First-principles data

1. MoO(NH$_3$)* → Mo(NH$_3$)* + O* on the Mo/N-terminated β-Mo$_2$N(001) surface: rev-vdW-DF2 (remark: this method puts whole depositions too far uphill) reaction energy (each species adsorbed separately) 0.82 eV
2. a-Si$_3$N$_4$ with an areal density of 4.3 per nm² for NH$_2$ and 4.3 per nm² for NH, reaction Ru(tmm)(CO)3 → Ru(tmm)(CO)2* + CO (Ru(tmm)(CO)3 = tricarbonyl(trimethylenemethane)ruthenium) at a full inhibitor layer of benzoic acid (bound by PhCOOH + NH2* → C7H5O2* + NH3; 4.3 per nm²), less one molecule per cell,, supercell area of 1.16 nm²: HSE06-D3(BJ)//r²SCAN+rVV10 (remark: not checked against measurements; its edge-sharing tetrahedra may be unusually reactive; one patch of a glass that a learned potential made; the slab has a lower form) reaction energy (from the separated reactants to the adsorbed products) 1.73 eV, reaction energy (from the separated reactants to the separated products) 1.90 eV
3. Si$_2$N$_2$O glass, reaction Si-O + HF → Si-F + H-O of one molecule with one Si-O bond, lowest value found among bonds of this type: PBE0-D3(BJ) on r²SCAN+rVV10 geometries (remark: the same calculation in r2SCAN+rVV10 missed its lab check on reaction energies; a learned potential made the glass) reaction energy (from the free gas and the empty glass, negative if favourable) -1.26 eV
4. decomposition of adsorbed Al(C$_2$H$_5$)$_2$Cl to adsorbed Al(C$_2$H$_5$)Cl and adsorbed C$_2$H$_5$ on Al-terminated θ-CuAl$_2$(001): RPBE//rev-vdW-DF2 (remark: this method puts whole depositions too far uphill) reaction energy (each species adsorbed separately) -0.28 eV
5. amorphous WO$_3$ with an OH density of 4.1 nm⁻², as a model of native W oxide, reaction BuSH → SBu* + H* (by S-H scission; BuSH = butanethiol), supercell area of 1.46 nm²: optB88-vdW//r²SCAN+rVV10 (remark: not checked against measurements; one patch of a glass that a learned potential made) reaction energy (from the separated reactants to the adsorbed products) -0.49 eV
6. MoOF(ads) → MoF(ads) + O(ads) on the Mo(110) surface: optB88-vdW//rev-vdW-DF2 (remark: this method puts whole depositions too far uphill) reaction energy (each species adsorbed separately) -0.11 eV
7. a-SiO$_2$ with a surface OH coverage of 4.1 per nm², reaction O-[C3H9Si]* + Ru(EtCp)(dmpd) → O-Ru(EtCp)* + [C3H9Si]dmpd (Ru(EtCp)(dmpd) = (2,4-dimethylpentadienyl)(ethylcyclopentadienyl)ruthenium) at a full inhibitor layer of (dimethylamino)trimethylsilane (bound by SiMe3(NMe2) + H* → SiC3H9* + C2H7N; 2.8 per nm²), less one molecule per cell,, supercell area of 1.45 nm²: HSE06-D3(BJ)//r²SCAN+rVV10 (remark: not checked against measurements; one patch of a glass that a learned potential made; the separated products may be too high; the slab has a lower form) reaction energy (from the separated reactants to the separated products) 2.97 eV
8. the reaction Co(CH3N(CH3)CH2CHN(CH3)CH3)Cl* → Co(CH3N(CH3)CH2CHN(CH3)CH3)* + Cl* on Co(0001): RPBE//rev-vdW-DF2 (remark: this method puts whole depositions too far uphill) reaction energy (each species adsorbed separately) -0.15 eV
9. otherwise H-covered 4H-SiC(000-1) with bilayer steps, reaction CH3* + H* → CH2* + H2(g) (elimination from an adsorbed fragment; the group's H leaves with the other site's H, and its C atom bonds to that site) at an atom of a step's edge and the lower terrace's nearest (Si-CH3 and C-H), 2.62 nm² cell: ωB97M-V//r²SCAN+rVV10 with a CCSD(T) cluster correction (remark: not checked against measurements) reaction energy (to the separated products) 2.64 eV, reaction energy (to the adsorbed products, before desorption) 2.58 eV, desorption energy of the gaseous product 0.06 eV
10. the reaction SiClCH3* → SiCH3* + Cl* on Ru/Si-terminated CsCl-type RuSi(110): rev-vdW-DF2 (remark: not checked against measurements) reaction energy (each species adsorbed separately) 0.47 eV
11. NH$_2$N(ads) → NH$_2$(ads) + N(ads) on the W(110) surface: RPBE//rev-vdW-DF2 (remark: not checked against measurements) reaction energy (each species adsorbed separately) -1.95 eV
12. reaction Sc(acac)3* → Sc(acac)2* + acac* on Al/Sc-terminated Al3Sc(111), acac: acetylacetonate: optB88-vdW//rev-vdW-DF2 (remark: this method puts whole depositions too far uphill) reaction energy (each species adsorbed separately) 0.08 eV
13. amorphous MoO3 with 4.1 OH per nm² (a model of molybdenum's native oxide), reaction O-H* + Ru(dmbd)(CO)3 → O-Ru(CO)3(dmbd·H)* (Ru(dmbd)(CO)3 = tricarbonyl(2,3-dimethylbutadiene)ruthenium), 1.46 nm² cell: rev-vdW-DF2//r²SCAN+rVV10 (remark: not checked against measurements; a structure isn't fully relaxed; one patch of a glass that a learned potential made) reaction energy (from the separated reactants to the adsorbed products, with the surface annealed) -0.96 eV
14. bare Ir(111), reaction SiH4 → SiH3* + H* (dissociative adsorption), 1.02 nm² cell: RPBE//r²SCAN+rVV10 (remark: not checked against measurements; other bonds change too) reaction energy (from the separated reactants to the product) -1.59 eV
15. conversion of (acac)Al(N(CH$_3$)$_2$)2* to (acac)Al(N(CH$_3$)$_2$)* plus N(CH$_3$)$_2$* on NiAl(110) terminated by both Al and Ni atoms, acac: acetylacetonate: optB88-vdW//rev-vdW-DF2 (remark: this method puts whole depositions too far uphill) reaction energy (each species adsorbed separately) -0.09 eV
16. BH$_2$OH* → BH$_2$* + OH* on Ru(0001): RPBE//rev-vdW-DF2 (remark: not checked against measurements) reaction energy (each species adsorbed separately) 0.89 eV
17. surface reaction CH$_4$_ads → CH$_3$_ads + H_ads on CoAl(110), Al/Co termination: rev-vdW-DF2 (remark: not checked against measurements) reaction energy (each species adsorbed separately) -0.46 eV
18. CH$_2$CHC(ads) → CHCHC(ads) + H(ads) on the Ni(111) surface: r²SCAN+rVV10//rev-vdW-DF2 (remark: not checked against measurements) reaction energy (each species adsorbed separately) -0.13 eV
19. a-Ta$_2$O$_5$ with a surface OH coverage of 4.7 per nm², reaction O-H* + HfCl4 → O-HfCl3* + HCl at a full inhibitor layer of acetylacetone (enol) (bound by Hacac + OH* → C5H7O2* + H2O; 3.1 per nm²), less one molecule per cell,, supercell area of 1.27 nm²: ωB97M-V//r²SCAN+rVV10 (remark: not checked against measurements; one patch of a glass that a learned potential made; the slab has a lower form) reaction energy (from the separated reactants to the adsorbed products) -1.88 eV, reaction energy (from the separated reactants to the separated products) -1.58 eV
20. CHCHCHCCH(ads) → CHCHCHC(ads) + CH(ads) on CoSi$_2$(111) with Si termination: RPBE//rev-vdW-DF2 (remark: not checked against measurements) reaction energy (each species adsorbed separately) 1.55 eV
21. F-covered Ge(111), reaction H2(g) + F* → H* + HF(g) (exchange with a surface group; the two bonds swap partners) at a surface Ge atom, 1.25 nm² cell: HSE06-D3(BJ)//r²SCAN+rVV10 with a CCSD(T) cluster correction (remark: not checked against measurements; a state may be no true minimum) reaction energy (from the separated reactants to the adsorbed products, before desorption) -0.24 eV, desorption energy of the gaseous product 0.21 eV
22. hydroxylated monoclinic ZrO2(-111), with 4.5 bridging OH per nm², reaction O-[C5H13O2Si]* + MoO2Cl2 → O-MoOCl2(O[C5H13O2Si])* at a full inhibitor layer of trimethoxy(propyl)silane (bound by Si(nPr)(OMe)3 + H* → SiC5H13O2* + CH4O; 2.3 per nm²), 1.33 nm² cell: rev-vdW-DF2//r²SCAN+rVV10 (remark: not checked against measurements; other bonds change too) reaction energy (from the separated reactants to the adsorbed products) -0.09 eV
23. AlN(10$\bar{1}$0) with all outermost Al and N atoms singly capped by F and H respectively, etch step *AlF + *NH + HCl(g) → *AlF-Cl + *NH-H (HCl splitting its H-Cl bond over AlF and NH), in-plane cell area of 0.93 nm²: rev-vdW-DF2//r²SCAN+rVV10 (remark: not checked against measurements; other bonds change too) reaction energy (from the separated reactants to the product, at the best site found) 1.42 eV
24. hydrogenated amorphous silicon carbonitride (SiCN:H) with 39% H (modelled as Si36N22C28H54), reaction Si-N + HF → Si-F + H-N of one molecule with one Si-N bond, at one 1.77 Å bond picked as typical, with the attacked Si bonded to 1 N and 3 C, and the leaving N to 3 Si at angles of 113° and 119° to the bond: rev-vdW-DF2 on r²SCAN+rVV10 geometries (remark: the same calculation in r2SCAN+rVV10 missed its lab check on reaction energies; the glass is a bond-switching model) reaction energy (from the free gas and the empty glass, negative if favourable) 0.04 eV
25. O$_2$(ads) → 2 O(ads) on Rh(111) with 9.9 preadsorbed O atoms per nm², A = 1.01 nm²: RPBE//rev-vdW-DF2 (remark: not checked against measurements; the layer rearranges into a higher form than its reference, and a lower one may exist; the search may have missed a lower arrangement of the layer) reaction energy (each species adsorbed separately) -0.87 eV
26. Cu$_2$O(100) with a bridging OH density of 5.6 nm⁻², as a model of the native oxide on Cu, reaction O-H* + Ru(EtCp)(NC4H4) → O-Ru(EtCp)* + pyrrole (Ru(EtCp)(NC4H4) = (ethylcyclopentadienyl)(pyrrolyl)ruthenium), supercell area of 1.43 nm²: r²SCAN+rVV10 (remark: not checked against measurements) reaction energy (from the separated reactants to the adsorbed products) -0.19 eV, reaction energy (from the separated reactants to the separated products) 0.14 eV, desorption energy of the gaseous product 0.33 eV
27. H-covered Si(001)-2×1, strained by −3.0% in its plane, reaction H(g) + H* → H2(g) (abstraction by a radical) at a surface Si atom, 2.22 nm² cell: RPBE//r²SCAN+rVV10 (remark: not checked against measurements) reaction energy (from the separated reactants to the separated products) -1.20 eV, reaction energy (from the separated reactants to the adsorbed products, before desorption) -1.16 eV, desorption energy of the gaseous product -0.04 eV
28. dissociation of adsorbed SiFCH₃ into SiCH₃* and F* on Si-terminated Mo₃Si(110): optB88-vdW//rev-vdW-DF2 (remark: not checked against measurements) reaction energy (each species adsorbed separately) -0.01 eV
29. Hf$_2$Si$_2$O$_5$N$_2$ glass, reaction Si-N + NH3 → Si-NH2 + H-N of one molecule with one Si-N bond, one representative 1.72 Å bond, attacked Si coordinated by 2 O and 2 N, leaving N by 3 Si at 109° and 128° to that bond: rev-vdW-DF2 on r²SCAN+rVV10 geometries (remark: the same calculation in r2SCAN+rVV10 missed its lab check on reaction energies; a learned potential made the glass; other bonds change too; the search is unsure in glasses with a metal; the attacked bond doesn't fully break) reaction energy (from the free gas and the empty glass, negative if favourable) 1.50 eV
30. the reaction AlHI* → AlI* + H* on Al-terminated Al3Ti(110): optB88-vdW//rev-vdW-DF2 (remark: this method puts whole depositions too far uphill) reaction energy (each species adsorbed separately) 0.10 eV
31. dissociation of adsorbed cyclo[CH(O)CHCHCHCHCHCHCH] into cyclo[C(O)CHCHCHCHCHCHCH]* and H* on Cu(111): RPBE//rev-vdW-DF2 (remark: not checked against measurements) reaction energy (each species adsorbed separately) -0.48 eV
32. the reaction CH2CH* + O* → CH2C* + OH* on Pt(111): optB88-vdW//rev-vdW-DF2 (remark: not checked against measurements) reaction energy (each species adsorbed separately) -0.16 eV